Simulation summary

Compound & Space group & Case & Functional & Remark & Result & measured \\
\hline
TiGe & - & (001)-oriented slab, ca. 9 Å thick & MS1 & - & WF 3.88 eV & - \\
CoNi2 & C2/c & (100) surface, 8.0 Å film & hybrid DFT (HSE06) & - & near-Fermi-level density of states (DOS, window half-width ≈ 0.2 eV) 0.237 states/eV per atom; spin polarization near the Fermi level -27.53 %; largest local spin magnetic moment μ_spin 2.128 μB & - \\
Pb₂SnSeTe₂ & P3m1 & (11-20) facet, 11.1-Å-thick slab & hybrid DFT (HSE06) & - & specific surface energy 0.29 J m⁻² & - \\
BaSrOsRhO6 & R3 & - & DFT-PBEsol & - & near-Fermi-level density of states (DOS, window half-width ≈ 0.4 eV) 0.406 states/eV per atom; spin polarization near the Fermi level 24.16 %; largest local spin magnetic moment μ_spin 1.545 μB; enthalpy of mixing ΔH_mix from the R-3 end members Sr₂OsRhO₆ and Ba₂OsRhO₆ 8.856 meV per atom & - \\
Li2Sc2TiRu3O12 & P1 & - & DFT (r2SCAN) & doubtful: the cell and its end members may not have kept one structure & enthalpy of mixing ΔH_mix from the Pmc21 end members LiScTi₂O₆ and LiScRu₂O₆ -19.48 meV per atom & - \\
Pd₃In & Pm-3m & lead incorporated on the palladium sublattice, 1 in every 24 substituted & DFT (r2SCAN) & - & doped-site bond distance d_avg, averaged over the 12 nearest neighbours 2.897 Å; ΔV_atom/V_atom 1.887 % & - \\
Al₅As₃Sb₂ & Imm2 & (100) facet, 8.3-Å-thick slab & SCAN & - & CBM depth below vacuum 4.12 eV & - \\
delafossite PtCoO₂ & - & phosphorus incorporated on the oxygen sublattice, 1 in every 14 substituted & DFT-PBEsol & - & near-Fermi-level density of states (DOS, window half-width ≈ 0.4 eV) 0.583 states/eV per atom & - \\
Pd3AuSb8 & R-3 & (0001) surface, 3.8 Å film & mBEEF & - & calculated band gap Eg 0.00 eV & - \\
radium oxide (RaO) & - & (11-20)-oriented slab, ca. 12 Å thick & HSEsol+SOC & - & CBM depth below vacuum 0.74 eV & - \\
In2Ga4PAs5 & P3m1 & Pb substituting for In (next to 1 As and 3 P), 1 in 8 & DFT (LDA) & doubtful: it includes the strain energy of another functional's geometry & ΔE_sub 1.44 eV & - \\
Rh₂Pd₁₃ & P-1 & (001) facet, 7.6-Å-thick slab & HISS & - & magnetic moment 0.62 μB per atom & - \\
InGaAl3As5 & Cm & (010) surface, 8.1 Å film & hybrid DFT (HSE06) & - & CBM depth below vacuum 3.88 eV & - \\
MgPt₂Ga & I4/mmm & zinc incorporated on the magnesium sublattice, 1 in every 8 substituted & r2SCAN+D3(BJ) & - & ΔE_sub 0.78 eV & - \\
La3PdPt3Ga4 & Imm2 & - & PET-MAD-S 1.6 (machine-learned potential) & - & formation energy per atom -1.04 eV/atom & - \\
SrInP & P4/nmm & (100) facet, 10.7-Å-thick slab & hybrid DFT (HSE06) & doubtful & WF 3.63 eV & - \\
Sn₂Ge₂STe₃ & Pm & neutral sulfur-on-tellurium antisite (next to 2 Ge and 1 Sn), 32-atom host supercell, chemical potentials taken from the elemental phases & PET-MAD-S 1.6 (machine-learned potential) & doubtful: it includes the strain energy of another functional's geometry & ΔEf -0.35 eV & - \\
Mo₃Ru₂Ni & P-6m2 & (11-20) facet, 4.1-Å-thick slab & HISS & doubtful & near-Fermi-level density of states (DOS, window half-width ≈ 0.2 eV) 0.526 states/eV per atom & - \\
MgHgSi₂P₄ & I-4 & silver incorporated on the mercury sublattice, 1 in every 5 substituted & hybrid DFT (HSE06) & - & calculated largest energy gap near the Fermi level 1.689 eV; calculated energy separation between the highest filled and lowest empty states 0.000 eV & - \\
LaCu₂Au & Cmcm & - & optB86b-vdW & doubtful: it includes the strain energy of another functional's geometry & formation energy per atom -0.33 eV/atom & - \\
Pd5Au4Ag2 & P-1 & (100) surface, 14.3 Å film & SevenNet-l3i5 (machine-learned potential) & - & specific surface energy 1.27 J m⁻² & - \\
SrZn₂AlSi & I4mm & neutral vacancy on the strontium sublattice, 25-atom supercell & HSE12s & - & near-Fermi-level density of states (DOS, window half-width ≈ 0.4 eV) 0.247 states/eV per atom & - \\
MgMn₂F₆ & R-3 & (0001) facet, 10.1-Å-thick slab & hybrid DFT (HSE06) & - & calculated band gap Eg 5.17 eV & - \\
BaAuO2 & P63/mmc & (11-20) surface, 6.3 Å film & DFT-PBEsol & - & WF 4.45 eV & - \\
wurtzite cadmium sulfide & - & zirconium incorporated on the cadmium sublattice, 1 in every 18 substituted & DFT-PBEsol & doubtful: the moment doesn't fit the electron count, so bands are partly filled on this k-mesh & calculated largest energy gap near the Fermi level 1.224 eV; calculated energy separation between the highest filled and lowest empty states 0.000 eV & undoped CdS (greenockite, P63mc): band gap = 2.4 eV \\
Pd₃NiSe₄ & P4₂/m & neutral vacancy on the nickel sublattice, 32-atom supercell & PBEsol+DMFT & - & max. long-lived d moment (PM state) 0.433 μB; largest instantaneous d-shell magnetic moment 1.066 μB & - \\
TiRuRhZn & - & (110)-oriented slab, roughly 9 Å in thickness, outermost Rh sites occupied by Co & hybrid DFT (HSE06) & - & calculated band gap Eg 0.00 eV & - \\
FeCo2Al3 & P4/mmm & - & v2-sregTM & - & near-Fermi-level density of states (DOS, window half-width ≈ 0.2 eV) 0.497 states/eV per atom; spin polarization near the Fermi level -51.37 %; largest local spin magnetic moment μ_spin 0.460 μB & - \\
Li2CdSiS4 & I-4 & - & MS-PBEl & - & direction-averaged hole mass mh (harmonic mean) 1.665 m_0 & - \\
CdSiN2 & I-42d & (110) surface, 13.5 Å film & HISS+SOC & doubtful: it includes the strain energy of another functional's geometry & specific surface energy 2.04 J m⁻² & - \\
B3PAsSb & Cm & (010) surface, 5.1 Å film & DFT-PBEsol & - & WF 5.33 eV & - \\
ScAgCr₂O₈ & I-4m2 & vanadium incorporated on the chromium sublattice (site 2 of 2), 1 in every 6 substituted & r2SCAN+rVV10 & - & total spin moment ms of the cell 1 μB; largest local spin magnetic moment μ_spin 0.279 μB & - \\